| crystal | system | method | remark | oxygen-17 quadrupolar coupling C_Q [MHz] |
|---|---|---|---|---|
| amorphous InGaZnO4 | O atom (bonded to 2 Ga; to 3 Ga without the defect; 1.71 Å from the defect) at interstitial H (charge -1; as a hydroxyl; nearest metals Zn at 2.3 Å, Ga at 2.3 Å, Ga at 2.5 Å, Ga at 2.6 Å and Zn at 2.9 Å) | HSE06 on r2SCAN geometries | such values missed their lab check; a learned potential made the glass; it may ionize in a larger cell; metals trap two of the electrons, and in HSE06 such forms are almost never as stable as charge +1 | -4.73 |